Calculated properties

silicon, (Hᵢ + Ge_Si) complex, charge -1, C3v symmetry, local vibrational mode: the 2nd highest of 2, a bend or wag of H across its bond to Si, 2-fold degenerate / PBEsol at r²SCAN's lattice / harmonic wavenumber (64-site cell, one k-point) 747 cm-1
α-cristobalite SiO2(101) with 4.9 single silanols per nm², band of the bend of OH bonded to Si (the higher in wavenumber of 2 such; one mode per cell) at the reacting site before the step O-SiH2I* + H2O → O-SiH2(OH)* + HI (earlier: SiH2I2 binds at O-H and loses I as HI), 1.6 nm² cell / DFT (PBEsol) (remark: such values missed their lab check in r2SCAN+rVV10) / harmonic wavenumber 901 cm-1